First-principles data

Calculations on Sr6MgZr(BO3)6 (space group R-3) with DFT (r2SCAN) yield a lattice thermal conductivity along a at 300 K by the Boltzmann equation in r2SCAN of 1.55 W/(m K), a lattice thermal conductivity along b at 300 K by the Boltzmann equation in r2SCAN of 1.55 W/(m K), a lattice thermal conductivity along c at 300 K by the Boltzmann equation in r2SCAN of 2.03 W/(m K), a free path beyond which half of the heat is carried at 300 K by the Boltzmann equation in r2SCAN of 14.0 nm, a mean lattice thermal conductivity with one isotope of each element at 300 K by the Boltzmann equation in r2SCAN of 1.72 W/(m K) and a share of the heat-carrying phonons' scattering that is by four-phonon collisions at 300 K by the Boltzmann equation in r2SCAN of 8.0 %.

Calculations on cubic ordered Mg$_{0.75}$Zn$_{0.25}$Te (space group P$\bar{4}$3m) with hybrid DFT (HSE06) yield a calculated least direct gap of 2.82 eV.